Simulation summary

Within HSE, chlorine on the sulfur site (next to 1 Cr and 2 In) in a sheet of InCrS3 (1 of 12 replaced) (remark: doubtful) is found to have a calculated widest DOS gap near the Fermi level E_F of 1.515 eV. Tantalum on the niobium site in Mg3Nb6O11 (P-3m1, No. 164) (1 of 12 replaced) was studied in GW (G₀W₀@HSE06), where its calculated widest DOS gap near the Fermi level E_F equals 1.444 eV and its calculated energy gap between occupied and unoccupied states equals 1.444 eV. Within HSE, Ti2Pd2GaBi (I-42d, No. 122) is found to have a calculated widest DOS gap near the Fermi level E_F of 0.688 eV and a calculated energy gap between occupied and unoccupied states of 0.688 eV. Chlorine on the oxygen site (site 2 of 2) in barium tin oxide (I4/mcm, No. 140) (1 of 18 replaced) was studied in DFT-LDA, where its calculated widest DOS gap near the Fermi level E_F equals 0.290 eV and its calculated energy gap between occupied and unoccupied states equals 0.000 eV. As measured, undoped BaSnO3 (perovskite, Pm-3m) has a band gap of 3.1 eV.